Task: estimate the DFT (r2SCAN) result for a neutral As-on-Ga antisite (next to 4 Sb) in Ga2Al5As2Sb5 (R3m) (42-atom cell).
Answer: net spin moment of the cell 0.000 μB and largest spin moment on one atom 0.000 μB

Task: estimate the rVV10 result for Cr substituting for Sn (site 2 of 2) in Hf3Sn2S5Se5 (P3m1) (1 in 6).
Answer: net spin moment of the cell 2.035 μB and largest spin moment on one atom 2.296 μB

Q: What does DFT (LDA) give for a neutral phosphorus interstitial (P_i) in Al3Ga2In3P8 (Pm) (32-atom cell) (remark: doubtful: the moment doesn't fit the electron count, so bands are partly filled on this k-mesh)?
A: The net spin moment of the cell is 0.860 μB and the largest spin moment on one atom is 0.265 μB.

Q: What does DFT (r2SCAN) give for Ge substituting for N in Hf2N2Se (P63/mmc) (1 in 16)?
A: The net spin moment of the cell is 1 μB and the largest spin moment on one atom is 0.203 μB.

Task: estimate the DFT (r2SCAN) result for Co substituting for Li in LiCa2NTe (P4/mmm) (1 in 6).
Answer: net spin moment of the cell 2.075 μB and largest spin moment on one atom 1.890 μB

Q: What does r²SCAN+D3(BJ)-ATM give for a potassium atom occupying a lutetium lattice site (K_Lu) in scheelite-type lutetium vanadate (1 in 8)?
A: The net spin moment of the cell is 1.999 μB and the largest spin moment on one atom is 0.135 μB.

Q: What does DFT (LDA) give for a vanadium atom occupying an yttrium lattice site (site 2 of 2) in YSi3 (I4/mmm) (1 in 8) (remark: doubtful)?
A: The net spin moment of the cell is 0.374 μB.

Q: What does DFT (PBEsol) give for a neutral aluminum vacancy defect (v_Al) (site 3 of 3) in Al4Ga3BN8 (Cm) (32-atom cell) (remark: doubtful: the cell, or its vacuum, may be too small for this result)?
A: The net spin moment of the cell is 1 μB and the largest spin moment on one atom is 0.348 μB.

Q: What does TASK give for Ge substituting for O in AgNCO (P21/m) (1 in 8)?
A: The net spin moment of the cell is 1.998 μB.

Q: What does MS-B86bl give for Cl substituting for S (site 1 of 2) in InPS2Se2 (P1) (1 in 12)?
A: The net spin moment of the cell is 1 μB and the largest spin moment on one atom is 0.240 μB.

Q: What does DFT (PBEsol) give for a neutral oxygen vacancy defect (v_O) (6-fold site) in NiMg6O8 (Fm-3m) (60-atom cell)?
A: The net spin moment of the cell is 2 μB and the largest spin moment on one atom is 0.367 μB.

Q: What does r²SCAN+rVV10 give for a neutral Tl-on-Sn antisite in TlSnCl3 (R-3) (30-atom cell)?
A: The net spin moment of the cell is 1 μB and the largest spin moment on one atom is 0.290 μB.

Task: estimate the r²SCAN+rVV10 result for a germanium atom occupying a nitrogen lattice site (Ge_N) (next to 3 Zr) in Zr3Si3N8 (R3) (1 in 16).
Answer: net spin moment of the cell 1 μB and largest spin moment on one atom 0.109 μB

Task: estimate the N12 result for I substituting for Se (7-fold site) in Rb2SrSn2Se4 (C2/m) (1 in 12).
Answer: net spin moment of the cell 0.992 μB and largest spin moment on one atom 0.231 μB

Q: What does SCAN+rVV10 give for a rhenium atom occupying a mercury lattice site (Re_Hg) in zinc-blende mercury(II) selenide (F-43m) (1 in 16) (remark: doubtful: the moment doesn't fit the electron count, so bands are partly filled on this k-mesh)?
A: The net spin moment of the cell is 0.745 μB and the largest spin moment on one atom is 0.222 μB.

Task: estimate the rVV10 result for a neutral zinc interstitial (Zn_i) in zinc telluride (ZnTe) (P-3m1) (36-atom cell) (remark: doubtful).
Answer: net spin moment of the cell 0.192 μB and largest spin moment on one atom 0.052 μB

Q: What does PBEsol+D3(BJ) give for a carbon atom occupying a nitrogen lattice site (C_N) in AlGa3N3P (R3m) (1 in 12) (remark: doubtful: the moment doesn't fit the electron count, so bands are partly filled on this k-mesh)?
A: The net spin moment of the cell is 0.742 μB and the largest spin moment on one atom is 0.246 μB.

Task: estimate the DFT (PBEsol) result for a manganese atom occupying a copper lattice site (Mn_Cu) in Cu2AgPS4 (I-42m) (1 in 8).
Answer: net spin moment of the cell 4 μB and largest spin moment on one atom 3.316 μB

Q: What does r²SCAN+rVV10 give for Fe substituting for Zn (next to 4 Se) in HgZn2Se2Te (P3m1) (1 in 8) (remark: doubtful: the run may have ended in a false, metastable or unconverged electronic or spin state)?
A: The net spin moment of the cell is 4.041 μB.

Task: estimate the HSE12 result for a chromium atom occupying a titanium lattice site (Cr_Ti) in 1T-titanium(IV) telluride (1 in 9).
Answer: net spin moment of the cell 2.77 μB and largest spin moment on one atom 3.253 μB

Q: What does r²SCAN-L give for a scandium atom occupying a vanadium lattice site (Sc_V) in wolframite-type indium orthovanadate (P2/c) (1 in 4)?
A: The net spin moment of the cell is 0.000 μB and the largest spin moment on one atom is 0.478 μB.

Task: estimate the DFT (PBEsol) result for a neutral aluminum vacancy defect (v_Al) in gadolinium orthoaluminate (GdAlO3) (Imma) (40-atom cell).
Answer: net spin moment of the cell 53 μB and largest spin moment on one atom 6.848 μB

Task: estimate the DFT (PBEsol) result for a rhenium atom occupying a mercury lattice site (Re_Hg) in SnHgCu2Te4 (I-42m) (1 in 4) (remark: doubtful: the moment doesn't fit the electron count, so bands are partly filled on this k-mesh).
Answer: net spin moment of the cell 0.614 μB and largest spin moment on one atom 0.319 μB

Q: What does DFT (PBEsol) give for an iron atom occupying a gallium lattice site (Fe_Ga) in corundum-type gallium sesquioxide (1 in 16)?
A: The net spin moment of the cell is 5 μB and the largest spin moment on one atom is 3.849 μB.